DFT results

r²SCAN molecular dynamics run on GaSb [F-43m], recoiling Ga atom, bonded to 4 Sb, 144-atom cell at 0 K, kicked about 3° off [111], 3° from pointing at a bonded neighbour, on a line that passes 0.1 Å from the Sb atom 2.6 Å ahead, one trajectory after a recoil of 14.3 eV finished: number of vacant Ga sites left = 1, number of vacant Sb sites left = 0.00, number of atoms left out of place (interstitial, shifted or on another element's site) = 1, number of atoms that took a like atom's site = 0.00, final distance of the struck atom from its site = 5.2 Å